DFT results

With DFT-r2SCAN, we obtain for Au3Ag (Pmm2) (at a pressure of 3 GPa) a longest distance from Au to its first shell of neighbours of 2.915 Å and a change in volume of -2.048 %.